formula	system	functional	remark	C_Q (e²qQ/h) of ¹⁷O [MHz]	EFG asymmetry parameter η
InGaZnO4 (amorphous)	O atom (bonded to 1 In and 3 Zn; 3.88 Å from the defect) at an O vacancy (charge +2; the missing O was bonded to 1 In, 1 Ga and 1 Zn; nearest metals Ga at 2.1 Å, Zn at 2.1 Å, In at 2.5 Å, Ga at 3.0 Å and Zn at 3.4 Å)	r2SCAN	such values missed their lab check; a learned potential made the glass; the sign means little, as η is near 1	2.37	0.96